* hafnium diboride (P6/mmm, no. 191), H trapped at a vacancy of Hf: DFT (r2SCAN) (remark: not checked against measurements) log10 of the vacancy concentration per host atom required to trap 50% of the H at 100 °C -18.2, log10 of the vacancy concentration per host atom required to trap 50% of the H at 400 °C -10.5, log10 of the vacancy concentration per host atom required to trap 50% of the H at 800 °C -7.0